We ran LAK on SrAu5 [P6/mmm, No. 191] (remark: not checked against measurements) and found that its ballistic conductance per area (across the (0001) plane) is 0.736 ×10¹⁵ S/m², its ballistic conductance per area (across the (10-10) plane) is 0.490 ×10¹⁵ S/m², its ballistic conductance per area (across the (11-20) plane) is 0.509 ×10¹⁵ S/m², its ballistic conductance per area (across the (10-11) plane) is 0.678 ×10¹⁵ S/m² and its ballistic conductance per area (mean over all planes) is 0.603 ×10¹⁵ S/m². When the gas-phase ion-pair formation e⁻ + ZrCl3(OiPr) → ZrCl3⁻ + OiPr⁺ (rearranged) + e⁻ is calculated with ωB97M-V//ωB97X-D3(BJ) (remark: not checked against measurements; a ground state's spin is unsure), the thermochemical threshold energy at 0 K is 9.21 eV. When the polar Pca2₁ phase of ZrO2 with 3.12 cat.% La and 3.12 cat.% Nb (stress-free, one quasi-random Zr30LaNbO64 cell) is calculated with r2SCAN+rVV10 (remark: not checked against measurements), the calculated band gap (counting any defect levels) is 3.55 eV. When the etch step (*O)3SiH + HF(g) → (*O)2SiHF + *OH (HF breaking the Si-O back bond) on single-silanol-terminated (101) surface of α-cristobalite SiO2 with a hydroxyl density of 4.9 nm⁻² (1.63 nm² cell) is calculated with r2SCAN+rVV10 (remark: charges from the smooth valence density), the total Bader charge of the atoms that came from the gas (at the transition state) is -0.11 e and the total Bader charge of the atoms that came from the gas (with the products adsorbed) is -0.16 e.